DFT results

Compound  Symmetry  Method  Remark  Result
InAlP2  P-4m2  DFT (r2SCAN)  -  lattice constant a 4.014 Å; lattice constant c 5.688 Å
VCrMoMn<sub>3</sub>  I4/mmm, tetragonal  DFT (PBEsol)  doubtful: the cell and its end members may not have kept one structure  energy of mixing from VCr2Mn3 and VMo2Mn3 in the P4/mmm structure 16.99 meV/atom